compound	case	theory	result
CuAu-type In<sub>0.5</sub>Ga<sub>0.5</sub>As	pair made of an As-site vacancy and As-site Te, In and Ga in alternate (001) planes (the real alloy is mostly random), charge +2, atom: As with 2 Ga at 2.41 to 2.49 Å and 2 In at 2.64 to 2.67 Å, 4.0 Å from the defect	r2SCAN meta-GGA	ground-state partial charge on arsenic from Bader analysis -0.68 e; Δq<sub>Bader</sub>(As) relative to the pristine bulk 0.01 e
GaAs(110) (clean surface)	surface As atom (bonded to 3 Ga, and to C of the adsorbate; 0.5 Å below the adsorbate-free surface's top heavy atom) beside intact adsorbed hexafluorobutadiene, at a coverage of 0.74/nm²	r2SCAN on r2SCAN+rVV10 geometries	Bader effective charge of arsenic in the ground state -0.23 e; Bader charge on As in the core-hole state, including the charge of the hole -0.33 e